DFT results

amorphous phase of In-Ga-Zn-O with 3:1:2 cation stoichiometry, O atom (neighbours Zn at 2.02 Å (which has 4 O), Zn at 2.02 Å (4 O), In at 2.08 Å (5 O), In at 2.10 Å (5 O); 2.67 Å from the defect) at an O vacancy (charge +2; the missing O was bonded to 4 In; nearest metals In at 2.0 Å, In at 2.3 Å, In at 2.4 Å, In at 2.4 Å and Ga at 3.3 Å), 1 eV broadening, energy scale calibrated to ZnO's measured peak by r2SCAN with a full core hole (remark: such values missed their lab check; a learned potential made the glass; includes a lasting rearrangement of the glass) => O K-edge XAS peak position (5th of 5 peaks) 542.1 eV